[PBE0-D3(BJ) on r²SCAN+rVV10 geometries] amorphous AlN, reaction Al-N + H2S → Al-SH + H-N of one molecule with one Al-N bond, at one 1.84 Å bond picked for a low transition state, with the attacked Al bonded to 4 N, and the leaving N to 4 Al at angles of 87°, 119° and 125° to the bond (remark: the same calculation in r2SCAN+rVV10 missed its lab check on reaction energies; a learned potential made the glass; other bonds change too; the search is unsure in glasses with a metal; the attacked bond doesn't fully break): product-state energy with the free molecule plus empty glass as the zero of energy (negative = more stable) = 0.01 eV
[DFT-r2SCAN] diffusion of the pair of substitutional P and a vacancy on Ni sites along the Σ5 (310)[001] symmetric tilt grain boundary in CsCl-type NiAl (remark: not checked against measurements; a lower path may exist): migration barrier along [001] = 1.38 eV
[HISS] O vacancy in the interfacial region of orthorhombic HfO2(100) on amorphous Al2O3, distance to interface 2 = 5.1 Å, in a-Al2O3, Al coordination number 3 (remark: one site in one model; a metastable level in HSE06; a lower structure may be missing; the same calculation in HSE06 missed its lab check): ε(+2/+1) above the valence band of orthorhombic-phase HfO2 = 4.10 eV
[PBEsol on HSE06 geometries] 3C-SiC, Cu(Si) center, 3C polytype, charge 0, spin 3/2, about Td symmetry, nucleus: Cu with 4 C at 2.01 Å, part of the defect and with the most spin: spin-up minus spin-down electron count in the atom's Voronoi cell = 0.631 electrons
[PBEsol ΔSCF on r²SCAN+rVV10 geometries] bare anatase-phase TiO2 (101) substrate, surface Ti atom (bonded to 4 O, and to 2 F of the adsorbate; 0.8 Å below the adsorbate-free surface's top heavy atom) beside reacted NF3 (split into NO (with O from the slab, with no bond to the surface) and 3 × F (on Ti)), coverage 0.86 × 10¹⁴ cm⁻² (remark: its lab check passed, but had no case like this; other products may be lower; less sure for a transition metal in a compound): ΔEB(Ti 2p3/2) relative to the substrate line = 0.43 eV
[DFT-PBEsol] Si at the coincidence interface of Ir(111) with N-terminated wurtzite AlN(000-1), one solute atom per 0.77 nm², matched at 4:3 surface cells, rotated by 30°, AlN strained by 1% and 1% (remark: the same calculation in r2SCAN missed its lab check; an idealized interface, with no sites tried inside the AlN; the fracture surfaces are metastable; includes a transfer of charge that parted faces wouldn't have): Rice-Wang embrittlement energy per solute atom, signed negative for embrittlers and positive for cohesion enhancers, solute ending up on the AlN fracture surface = -2.49 eV
[DFT-r2SCAN] bulk AlN (P63mc) in which sulfur occupies 2.78% of the nitrogen positions (impurity density 1.3×10²¹ cm⁻³), periodic array of neutral dopants, at the undoped r2SCAN lattice, a competing form, site symmetry 3m (remark: not checked against measurements): energy relative to the preferred form with site symmetry m = 0.53 eV, mean bond distance between the sulfur atom and its first neighbours = 2.231 Å, min. NN distance of S = 2.225 Å, longest bond length around S = 2.247 Å, S off-center displacement = 0.00 Å, total magnetic moment per dopant = 0.93 μ_B
[HSE06 ΔSCF on r²SCAN+rVV10 geometries] surface-hydroxylated (0001) α-Al2O3 (areal density of bridging OH = 15.3 nm⁻²), O atom (in a molecule with no bond to the surface; bonded to H and C; accepting 2 H bonds from O, donating an H bond to O) of intact adsorbed BuOH, coverage 0.73 × 10¹⁴ cm⁻²: O 1s core-level binding energy (CLBE, from the surface's pre-adsorption vacuum level, aligned to one measured peak) = 536.69 eV, ΔEB(O 1s) relative to the substrate line = 2.53 eV
[DFT-r2SCAN] N vacancy with added O near the interface of Si3N4 on the polar faces of Al0.25Ga0.75N, 1.4 Å inside Al0.25Ga0.75N from interface 1, where its (0001) metal face meets Si3N4 (remark: one site in one model; not checked against measurements): binding energy Eb referenced to an isolated O atom, positive for a bound state, with the defect charge unchanged at +1 = 8.11 eV, oxygen binding energy referenced to the free atom (Fermi energy at the Al0.25Ga0.75N valence-band maximum, positive if favourable) = 7.93 eV, O removal energy referenced to the free atom at EF = (Ec + Ev)/2 of Al0.25Ga0.75N (positive if bound) = 8.11 eV, binding energy with respect to free atomic oxygen for a Fermi level at the Al0.25Ga0.75N conduction-band edge (positive means favourable) = 7.81 eV
[DFT-r2SCAN] Si (#227), Ta dopant at an Si lattice site, 1/2⟨110⟩{001} Lomer edge dislocation,, Burgers vector 1/2⟨110⟩, line along ⟨110⟩, glide plane (001), core structure: 5/7 ring, one defect per 15.4 Å of line (remark: the crystal between the cell's cores is strongly sheared): nearest-neighbor distance of Ta at the dislocation core, charge state 0 = 2.49 Å, net atomic charge of Ta at the dislocation core from Löwdin population analysis, charge state 0 = 0.47 e, local magnetic moment of Ta at the dislocation core, charge state 0 (Hirshfeld partitioning) = 0.54 μ_B, distance from the dislocation core center to the most stable site, q = 0 = 4.3 Å, excess Voronoi volume, in the undecorated dislocation core, of the lowest-energy site for defect charge 0 = 1.9 %
[HSE06 on r²SCAN geometries] amorphous indium zinc oxide with an atomic In:Zn ratio of 1:3, Zn atom (bonded to 4 O at 1.94 to 2.10 Å) (the higher in coupling of 2 such), defect-free, melt-quenched sample 5 (remark: such values missed their lab check; a learned potential made the glass): ⁶⁷Zn quadrupolar coupling constant C_Q = -20.4 MHz
[HISS] oxygen vacancy in 3:1:2 amorphous In-Hf-Zn oxide (In:Hf:Zn cation ratio) (remark: a learned potential made the glass; leaves out levels buried in the valence band; some of its traps are shallow in r2SCAN, and may ionise in a larger cell): standard deviation among sites of the filled Kohn-Sham defect level, charge state 0 = 0.56 eV
[r²SCAN on r²SCAN+rVV10 geometries] bare GaAs(110) surface, I atom (bonded to Ga of the surface) of reacted SiH2I2 (split into H2ISi (on As) and I (on Ga)), coverage 0.74 × 10¹⁴ cm⁻² (remark: other products may be lower): net Bader charge of the iodine atom in the ground state = -0.46 e, net Bader charge of the core-ionized iodine atom, core-hole charge included = 0.14 e, Bader electrons gained by the adsorbate upon core-hole creation (overestimates the charge transfer) = 0.35
[harmonic transition-state theory on optB88-vdW//rev-vdW-DF2] the reaction Mo(cyclo[CCHCHCHCH])(Cp)* → Mo(Cp)* + cyclo[CCHCHCHCH]* on Si-terminated Mo5Si3(110) (remark: the same calculation in rev-vdW-DF2 missed its lab check on barriers): log10 of the forward rate coefficient in s⁻¹ at 200 °C = 4.0, log10 of the forward rate coefficient in s⁻¹ at 300 °C = 5.6, log10 of the forward rate coefficient in s⁻¹ at 400 °C = 6.7, log10 of the reverse reaction rate per site in s⁻¹ at unit coverages and 300 °C = 5.1
[optB86b-vdW on r²SCAN geometries] MoSi2 (#139), Rh(Mo) center (remark: not checked against measurements; may not be converged with the cell's size): Rh impurity formation energy, referenced to bulk Rh and bulk Mo = 1.04 eV
[LAK on r²SCAN geometries] a-InGaZnO4 model prepared by cooling at 270 K/ps, O atom (bonded to 2 Ga and 1 Zn; 2.05 Å from the defect) at interstitial H (charge +1; as a hydroxyl; nearest metals Zn at 2.6 Å, In at 2.6 Å, In at 2.7 Å, Zn at 2.9 Å and Ga at 3.2 Å) (remark: such values missed their lab check; a learned potential made the glass; includes a lasting rearrangement of the glass; the sign means little, as η is near 1): ¹⁷O NMR quadrupolar coupling parameter C_Q = 3.94 MHz
[HSE06 ΔSCF] HfO2/SiO2 bilayer on (001) silicon, O atom (bonded to 2 Si at 1.62 to 1.63 Å with an angle of 139°; 2.9 Å from the defect's centre; 0.7 Å into the amorphous SiO2 from the Si/SiO2 interface at the channel's upper face) at a Si dangling bond (backed by two Si and one O) with added SH (charge 0; at the Si/SiO2 interface at the channel's upper face) in a stack (remark: atoms' shifts narrowly missed their lab check; one small model of the interface): O 1s core-level shift relative to the same atom in the defect-free structure = 0.08 eV
[RPBE//r²SCAN+rVV10] fluorinated β-Ga2O3(010), with 11.6 F per nm², ligand transfer F* + SiF3Cl → Cl* + SiF4, which hands Cl to a top Ga atom (originally bonded to 3 F and 2 O), 1.37 nm² cell (remark: r2SCAN+rVV10 missed its lab check on barriers; a more strongly bound state lies off this path; includes a rearrangement after desorption; the barrier may be largely the molecule's release from another site; the surface is metastable, as it has a lower form): overall activation energy with desorption included, taken as the largest climb from any state to a later one = 0.96 eV
[r²SCAN+rVV10] bare monoclinic ZrO2(-111), Hf atom (in C4H12HfN2; bonded to 2 N, and to 3 O of the surface) of the adsorbed product of the step Hf(NMe2)3* → Hf(NMe2)2* + NMe2* (earlier: Hf(NMe2)4 dissociates at its bond to NMe2), coverage 0.75 per nm² (remark: the product may have lower forms): min. Hf-N bond distance = 2.11 Å, maximum Hf–N bond length = 2.20 Å, shortest adsorbate–surface Hf–O distance = 1.99 Å, max. Hf-O bond length (adsorbate-substrate) = 2.17 Å, height above the topmost non-hydrogen atom of the adsorbate-free surface = 0.9 Å
[r²SCAN+rVV10] a-C:H (36 at.% H, C96H54), reaction C-C + HBr → C-Br + H-C of one molecule with one C-C bond, bond length 1.55 Å (site chosen for a low product energy), attacked C bonded to 1 H and 2 C, leaving C bonded to 1 H and 3 C, angles to the bond 103°, 114° and 117° (remark: this method missed its lab check on reaction energies; the glass is a bond-switching model; the molecule splits at another bond first): product-state energy with the free molecule plus empty glass as the zero of energy (negative = more stable) = 0.03 eV
[RPBE//rev-vdW-DF2] reaction Ni(acac)2(g) + 2 BH3(g) → Ni(s) + 2 BH2OC(CH3)(CHC(CH3)(O))(g) + H2(g), acac: acetylacetonate (remark: this method missed its lab check, putting depositions too far uphill): ΔE_rxn (electronic) = -3.57 eV, ΔG at 200 °C with each gas at 1 bar = -3.41 eV, ΔG at 300 °C with each gas at 1 bar = -3.38 eV, ΔG at 400 °C with each gas at 1 bar = -3.36 eV
[DD-RSH-CAM] zinc-blende AlP, Cu(Al) center (remark: this method missed its lab check on levels): emission linewidth at 300 K for electron capture by the 0 charge state = 0.29 eV
[harmonic transition-state theory on r²SCAN+rVV10//rev-vdW-DF2] the reaction Al(C2H5)2(Cp)* → Al(C2H5)(Cp)* + C2H5* on Al-terminated Ni2Al3(10-11) (remark: the same calculation in rev-vdW-DF2 missed its lab check on barriers; no saddle was found on the path): log10 of the reaction probability per incident gas molecule at 300 °C = 0.0
[rev-vdW-DF2//r²SCAN+rVV10] otherwise hydrogen-covered silicon (111) surface, reaction I* + H* → HI(g) (recombinative desorption) at two neighbouring top atoms (Si-I and Ge-H), A = 1.15 nm² per surface cell (remark: not checked against measurements): energy change of reaction, final state = separated products = 2.97 eV